Computed values

[r2SCAN] Sr2Pd12Ga7(0001) surface in P-6, #174: surface energy = 1.19 J/m2
[r2SCAN] Fe2Ni3 in P4/mmm, #123: bulk modulus = 202 GPa
[HSE06] LaGd7Ni8O16 in P-1, #2: energy of formation = -2.47 eV/atom
[the study of a defect (r2SCAN, against HSE06's band edges)] Ga4As3P in P-43m, #215, Be(Ga) center: defect's formation energy in mid-gap, under the growth that favours it = -0.14 eV